Calculated properties

Crystal & Space group & Case & Theory & Remark & CBM depth below vacuum [eV] \\
\hline
TlHCl2 & P21/m & sheet, 2 layers & r2SCAN+rVV10 & - & 3.4 \\
(010) Ca$_5$SrSe$_6$ surface & C2/m, monoclinic & 12.6 Å slab & DFT-PBEsol & - & 2.8 \\
(11$\bar{2}$0) Zn$_2$Hg$_2$S$_3$Te surface & P3m1, trigonal & 6.1 Å slab & HISS & - & 3.7 \\
CaOBr & - & Cl-for-Br substitution ($\mathrm{Cl_{Br}}$) in a sheet, substitution level 1/8 & r2SCAN+rVV10 & doubtful & 4.4 \\
(11$\bar{2}$0) AlCdSbS surface & R3m, rhombohedral & 4.3 Å slab & HISS & - & 3.0 \\
(010) In$_2$Cs$_2$As$_2$O surface & C2/m, monoclinic & 6.5 Å slab & HSEsol & - & 2.8 \\
(11$\bar{2}$0) In$_2$Cd$_2$O$_5$ surface & R3m, rhombohedral & 5.3 Å slab & DFT-HSE06 & - & 4.3 \\
Sn3SeTe2 & P-3m1 & (11-20) surface, 8.7 Å film & DFT-r2SCAN & - & 3.9 \\